DFT results

## As vacancy near the As-terminated GaAs(001)/Al2O3 interface, 0.7 Å into the GaAs from interface 1, the upper As-terminated (001) face of GaAs against Al2O3, at a site bonded to 2 Al + 2 Ga, Fermi level at the VBM of GaAs, against grey As
HSE06 results
remark: one site in one model; includes a wider rearrangement of the stack; the defect moves or rebonds away from this site; not checked against measurements
formation energy (charge -1): 3.33 eV

## amorphous oxide with a metal composition of In:Ga:Zn = 1:1:2, O atom (bonded to 2 In and 2 Zn; 2.97 Å from the defect) at an O vacancy holding one H (charge -1; as H on metal; the missing O was bonded to 1 In, 1 Ga and 2 Zn; nearest metals In at 1.7 Å, Zn at 2.1 Å, Zn at 2.2 Å, Ga at 2.6 Å and Ga at 3.5 Å)
HSE06 on r²SCAN geometries results
remark: such values missed their lab check; a learned potential made the glass; metals trap two of the electrons, and in HSE06 such forms are almost never as stable as charge +1
quadrupole coupling C_Q of ¹⁷O: 2.00 MHz

## hydroxyl-terminated hexagonal La2O3(0001) with a surface OH density of 10.0 nm⁻², band of the O-H stretch of weakly hydrogen-bonded OH bonded to three La (the lower in wavenumber of 2 such; one mode per cell), slab model with a cell area of 1.2 nm²
rev-vdW-DF2 results
remark: one of several forms of this termination
mean length of the stretching bonds: 0.977 Å

## Pca2₁ Hf0.5Zr0.5O2 with Ba on 6.25% and Nb on 12.5% of the cation sites, fully relaxed, single Hf13Zr13Nb4Ba2O64 SQS
r²SCAN+rVV10 results
mean static permittivity (at fixed strain): 26.6
static permittivity along the long axis a (at fixed strain): 23.5
static permittivity along b (at fixed strain): 28.9
static permittivity along the polar axis c (at fixed strain): 27.3

## hexagonal tungsten carbide WC (P-6m2), Ar interstitial migration, Ar on the C site with that C atom displaced, slowest direction (nearly isotropic)
PBEsol + harmonic transition-state theory on rescaled r²SCAN geometries and vibrations results
remark: not checked against measurements; the small cell strains the interstitial, raising its energy; the small cell strains the saddle, raising its energy; most of the impurity would be trapped at vacancies, so a measured diffusivity would be lower
log10 of the diffusivity in m²/s (100 °C): -48.5
log10 of the diffusivity in m²/s (400 °C): -29.8
log10 of the diffusivity in m²/s (800 °C): -21.1
activation energy of diffusion (Arrhenius slope at 400 °C): 3.11 eV
log10 of the diffusion prefactor D0 in m²/s (400 °C): -6.5

## zinc-blende GaAs (F-43m), Zn on Ga's site next to a vacancy of As, net spin 0 μB at charge 0 and 1 μB at charge -1, in a metastable form at charge 0
HSE06 + one-dimensional multiphonon theory results
remark: one charge is never the lowest (negative U); one vibration describes it poorly; such values missed their lab check badly, and real capture can be far faster
direct multiphonon capture cross-section at 300 K (electron capture at charge 0): 9e-16 cm²
direct multiphonon capture cross-section at 150 K (electron capture at charge 0): 6e-16 cm²
direct multiphonon capture cross-section at 450 K (electron capture at charge 0): 8.8e-16 cm²
direct multiphonon capture coefficient at 300 K (electron capture at charge 0): 4.3e-08 cm³/s
activation energy of the capture cross-section near 300 K (electron capture at charge 0): 0.00 eV

## amorphous Si3N4 surface with F and NH densities of 4.3 and 4.3 nm⁻², respectively, surface N atom (bonded to H and Si, and to W of the adsorbate; level with the adsorbate-free surface's top heavy atom) beside reacted WF6 (split into F5W (on N) and F (on Si)), coverage 0.86 × 10¹⁴ cm⁻²
HSE06 ΔSCF on r²SCAN+rVV10 geometries results
remark: its lab check passed, but had no case like this; one small patch, and a learned potential made the glass; the surface is metastable, as it has a lower form; other products may be lower
core-level N 1s binding energy (from the vacuum level of the adsorbate-free surface, calibrated to one measured line): 403.64 eV
core-level N 1s binding-energy shift (relative to the substrate's own line): 0.73 eV

## gallium nitride GaN, Ir_{Ga}, charge -1, spin 3/2, about C3v symmetry, nucleus: Ga with 4 N at 1.95 Å, 5.25 Å from the atom with the most spin
r²SCAN on HSE06 geometries results
quadrupole coupling eQVzz/h of ⁶⁹Ga: -0.59 MHz
net spin on the atom (in its Voronoi cell): 0.003 electrons

## Si(111), with one OH on each top Si atom, etch step (*Si)3Si(OH) + HF(g) + H2O(g) → (*Si)3SiF + H2O(g) + H2O(g) (HF replacing OH, with H2O as the proton's relay), 1.15 nm² cell
rev-vdW-DF2//r²SCAN+rVV10 results
remark: not checked against measurements
co-adsorption energy of both molecules before reaction (negative if bound): -1.71 eV
reaction energy (from the separated reactants to the separated products): -0.28 eV
reaction energy (from the separated reactants to the adsorbed products, before desorption): -1.44 eV
desorption energy of both gaseous products: 1.15 eV

## amorphous In-Ga mixed oxide with a molar In-to-Ga ratio of 3:1, O atom (bonded to 3 In at 2.06 to 2.14 Å), sample 7, generated by quenching, no defect introduced
r²SCAN results
remark: such values missed their lab check; a learned potential made the glass
quadrupole coupling C_Q of ¹⁷O: 4.43 MHz
field-gradient asymmetry η: 0.30

## cubic Ge (Fd-3m), Co_Ge at the perfect screw dislocation, Burgers vector 1/2⟨110⟩, line along ⟨110⟩, core structure: glide set, reconstructed with a double period, one defect per 16.1 Å of line
dielectric-dependent r²SCAN hybrid on r²SCAN geometries results
remark: the same calculation in r2SCAN missed its lab check in Si; an electronic state is unsure
binding energy to the dislocation (positive if they attract, Fermi level 48% of the way up the gap, charge -1 at the core and -2 in the bulk): 0.76 eV

## amorphous oxide with a metal composition of In:Ga:Zn = 5:1:6, O atom (bonded to 2 In and 2 Zn at 2.01 to 2.18 Å), sample 7, generated by quenching, no defect introduced
HSE06 on r²SCAN geometries results
remark: such values missed their lab check; a learned potential made the glass
quadrupole coupling C_Q of ¹⁷O: -2.70 MHz

## gas-phase dissociation SiMe3(hfac) → SiMe2(hfac) + CH3, hfac: hexafluoroacetylacetonato
ωB97M-V//ωB97X-D3(BJ) results
remark: not checked against measurements
bond dissociation energy at 0 K: 1.53 eV

## the reaction Ir(EtCp)(CO)2* + O* → Ir(EtCp)(CO)* + CO2* on Ir(111) precovered with 7.4 O per nm², 1.61 nm² cell
optB88-vdW//rev-vdW-DF2 results
remark: the same calculation in rev-vdW-DF2 missed its lab check on clean surfaces' barriers; the clean surface's cell may differ in width; the clean surface's value is doubtful; it binds differently on the clean surface
energy of the transition state less that on the clean surface, both relative to the gas: 3.51 eV

## slab model of the orthorhombic Pbcn Hf0.5Zr0.5O2 (100) surface (free-standing, 6 cation layers), hkl relative to a 4.9 Å × 5.7 Å × 5.2 Å cell, alternating Hf and Zr cation planes, each surface covered with 1 HF per 30 Å² cell
HSE06 on r²SCAN+rVV10 geometries results
remark: this method missed its lab check; sensitive to the arrangement of H; the k-mesh can miss a band edge
ionisation energy (from the bulk band edge, mean of both faces): 9.04 eV

## β-Ga2O3 (C2/m), Al on Ga's site next to Zn on Ga's site, charge -1, on the Ga site with 6 O at 1.94 to 2.07 Å, atom: O with 1 Ga at 1.81 Å, 1 Al at 1.84 Å and 1 Zn at 2.03 Å, 1.8 Å from the defect
r²SCAN ΔSCF results
remark: such values missed their lab check
core-level O 1s binding-energy shift (relative to the same site in the perfect crystal): -0.87 eV
core-level O 1s binding-energy shift (relative to the mean over O's sites in the perfect crystal): -1.09 eV
initial-state part of the O 1s shift (relative to the same site in the perfect crystal): -1.03 eV
final-state (screening) part of the O 1s shift (relative to the same site in the perfect crystal): 0.16 eV

## Al3Zr (I4/mmm), free-standing 1.94 nm thick (001) film, D023 structure, 13 atomic layers, both faces Al-terminated and cut 2.14 Å above the next Al/Zr layer, 300 K, current along [010]
RPBE on rescaled r²SCAN geometries results
remark: not checked against measurements
ballistic conductance per width: 12.5 G₀/nm
ballistic conductance per cross-sectional area: 0.494 ×10¹⁵ S/m²
ratio to the bulk's ballistic conductance per area: 1.16
ratio to the bulk's conductivity (at the same constant relaxation time): 1.05

## Ge–Si bond oxidation in Ge(SiH3)F2-SiH3 (SiGe model cluster) by aqueous HO2⁻, 3 extra explicit H2O, [etchant] = 1 M, multistep oxidation, not the lowest path found
LC-ωPBE-D3(BJ)/SMD//B3LYP-D4 results
remark: this method missed its lab check; rough, as a constrained structure stands in for a saddle; ωB97M-V's barriers for Ge and SiGe are far above those from measured etch rates
Gibbs energy barrier at 25 °C (largest rise from the reactants or any minimum reached first): 78.9 kJ/mol

## bare AlSb(110), reaction GaCl3(g) → GaCl2* + Cl* (dissociative adsorption; GaCl2 goes to the Sb atom and Cl to the Al atom) at two bonded surface atoms (bare Al and bare Sb), 1.61 nm² simulation cell
r²SCAN+rVV10 results
remark: this method missed its lab check on barriers; the saddle may be that of another motion
activation barrier (from the adsorbed state): 0.58 eV
transition-state energy (relative to the separated reactants): -1.95 eV

## 4H-SiC (P63mc), Si_{C}–Sc_{Si} complex, 4H polytype, charge +3, Cs symmetry, local vibrational mode: the highest of 3, mostly of atoms other than the defect's Si, in a phonon gap
r²SCAN results
share of the mode's kinetic energy (on a C 1.89 Å from the defect's Si): 0.28
share of the mode's kinetic energy (on a nearby C, the higher in share of 2 such): 0.21
share of the mode's kinetic energy (on a C 1.88 Å from the defect's Si): 0.10
share of the mode's kinetic energy (on a nearby C, the lower in share of 2 such): 0.08
share of the mode's kinetic energy (on a Si 2.43 Å from the defect's Si): 0.04
share of the mode's kinetic energy (on the defect's Si): 0.02

## bare (111)-oriented palladium surface, ordered monolayer of the phosphonic acid C18H39O3P (R-PO(OH)2 → RPO3H* + ½ H2, R = octadecyl), surface density 5.09 molecules per nm², 1 in each cell
BEEF-vdW on rev-vdW-DF2 geometries results
remark: this kind of calculation missed its lab check; r2SCAN+rVV10's magnetism here may be an artefact; such changes were mostly too negative
change in work function on coating: -1.42 eV

## Se-for-anion substituted Pca21 Hf0.5Zr0.5O2, 6.25% of the anion sites, no applied stress, Hf16Zr16O60Se4 quasirandom supercell (one configuration), homogeneous reversal via polar-spacer layer interchange
HSE06 on r²SCAN+rVV10 geometries results
calculated band gap (at the transition state): 2.6 eV

## Ge dangling bond (O_3≡Ge•) near the nitrided GeO2/Ge(001) interface, 5.1 Å into the amorphous GeO2 from interface 1, total charge 0, reaction: Ge• + H2O → Ge-OH + H
r²SCAN + transition-state theory with a kT/h prefactor results
remark: one path at one site in one model; the released atom ends up bonded, not free; not checked against measurements
log10 of the zero-point-corrected forward rate per second (at 125 °C): -4.9
log10 of the zero-point-corrected forward rate per second (at 400 °C): 2.6
log10 of the zero-point-corrected reverse rate per second (at 125 °C): -5.2
log10 of the zero-point-corrected reverse rate per second (at 400 °C): 2.4

## reaction of H3PO4 with Sc(OH)2(H2O)–NHSc(OH)2(H2O) (model compound for ScN) that cleaves the Sc–N linkage in aqueous solution, explicit solvation by 3 further H2O, 1 mol dm⁻³ etchant, mechanism in which the metal first coordinates the new ligand
ωB97M-V/SMD//B3LYP-D4 results
remark: this method missed its lab check; the change with temperature is unreliable; the metal has fewer neighbors than in many solids, so may react far more easily than its film; the metal may hold too few waters; ωB97M-V's barriers on metals are below measured ones; forms with a further bridge, which can be much lower, were left out
Gibbs energy barrier at 80 °C (largest rise from the reactants or any minimum reached first, even off the path): 66.7 kJ/mol
log10 of the Eyring rate per bond in s⁻¹ (80 °C, 1 mol/L of etchant): 3.0
Gibbs energy barrier at 160 °C (largest rise from the reactants or any minimum reached first, even off the path): 67.2 kJ/mol
log10 of the Eyring rate per bond in s⁻¹ (160 °C, 1 mol/L of etchant): 4.8

## 2H-MoS2, P_{S}–O_{S} complex, 2H polytype, at the measured lattice, charge -1, C3v symmetry, atom: the defect's O, with 3 Mo as neighbours
r²SCAN results
single-atom (Einstein) wavenumber (stiffest axis, with all other atoms held): 523 cm-1
single-atom (Einstein) wavenumber (middle axis, with all other atoms held): 466 cm-1
single-atom (Einstein) wavenumber (softest axis, with all other atoms held): 463 cm-1

## amorphous Hf2Si2O5N2, reaction Si-N + H2 → Si-H + H-N of one molecule with one Si-N bond, at one 1.69 Å bond picked as typical, with the attacked Si bonded to 2 O and 2 N, and the leaving N to 3 Si at angles of 120° and 151° to the bond
rev-vdW-DF2 on r²SCAN+rVV10 geometries results
remark: the same calculation in r2SCAN+rVV10 missed its lab check on reaction energies; a learned potential made the glass; other bonds change too; the search is unsure in glasses with a metal; the attacked bond doesn't fully break
reaction energy (from the free gas and the empty glass, negative if favourable): 1.28 eV

## amorphous oxide with a metal composition of In:Ga:Zn = 2:3:1, Ga atom (bonded to 6 O; 3.29 Å from the defect) at an O vacancy (charge +2; the missing O was bonded to 2 In and 2 Zn; nearest metals In at 1.8 Å, Zn at 2.0 Å, Zn at 2.3 Å, In at 3.0 Å and Ga at 3.3 Å)
HSE06 on r²SCAN geometries results
remark: such values missed their lab check; a learned potential made the glass
quadrupole coupling C_Q of ⁷¹Ga: -8.0 MHz

## α-quartz SiO2, Zr_{Si}–P_{Si} complex, charge 0, spin 1/2, about C1 symmetry, nucleus: Zr with 5 O at 1.92 to 2.76 Å, part of the defect, 3.15 Å from the atom with the most spin
HSE06 results
remark: this charge is never the stable one; the isotropic part is numerically unsure by about 3 MHz; the isotropic part lacks core polarization
principal ⁹¹Zr hyperfine value (smallest in size): -1.53 MHz
principal ⁹¹Zr hyperfine value (middle in size): -2.14 MHz
principal ⁹¹Zr hyperfine value (largest in size): -2.54 MHz

## monoclinic As2Se3, Rh_{As}, occupying 4e with 3 Se neighbours at an average 2.42 Å
r²SCAN+rVV10 with HSE06 band edges results
remark: less sure for a partly filled d or f shell
transition level above valence band (0/-1): 1.43 eV
transition level below conduction band (0/-1): 0.57 eV

## antiparallel bilayer of CdI2-type ZnBr2 on HfSe2 sliding from AbC AcB to AbC BaC stacking, atomic planes listed from the bottom, A/B/C for anions, layers strained to share one in-plane unit cell
optB86b-vdW results
remark: not checked against measurements; sensitive to the choice of valence shells
interlayer binding energy (in AbC AcB stacking): 19.05 meV/Å²
sliding barrier (out of AbC AcB stacking): 17.20 meV per unit cell
sliding barrier per area (out of AbC AcB stacking): 1.427 meV/Å²
sliding barrier (out of AbC BaC stacking): 8.12 meV per unit cell
peak interlayer shear stress (out of AbC AcB stacking): 304 MPa

## the gas-phase protolysis In(CH3)2I + HI → In(CH3)I2 + CH4
transition-state theory with Eckart tunneling on PW6B95-D3(BJ)//ωB97X-D3(BJ) results
remark: the same calculation in ωB97M-V missed its lab check on rates
log10 of the rate constant in cm³ molecule⁻¹ s⁻¹ (100 °C, high-pressure limit): -17.7
log10 of the rate constant in cm³ molecule⁻¹ s⁻¹ (200 °C, high-pressure limit): -16.8
log10 of the rate constant in cm³ molecule⁻¹ s⁻¹ (300 °C, high-pressure limit): -16.2
log10 of the rate constant in cm³ molecule⁻¹ s⁻¹ (400 °C, high-pressure limit): -15.7

## decomposition of surface-bound CH3OH to surface-bound CH3O and H on Mo(321) with 1.2 coadsorbed C6H6 per nm², periodic surface cell of 1.67 square nanometres
r²SCAN+rVV10//rev-vdW-DF2 results
remark: the same calculation in rev-vdW-DF2 missed its lab check on clean surfaces' barriers; any barrier to entering the layer is left out
energy of the transition state relative to the gas-phase reactant: -0.72 eV